Calculated properties

Q: What does r²SCAN give for SiC (silicon carbide) [P6_3mc] (4H, relaxed (pure) shear in the (11-20)[0001] system)?
A: The lowest vibrational frequency of a small supercell strained 21% in shear (rigid translations removed, imaginary shown as negative) is 4.84 THz and the lowest vibrational frequency of a small supercell strained 31.5% in shear (rigid translations removed, imaginary shown as negative) is 3.18 THz.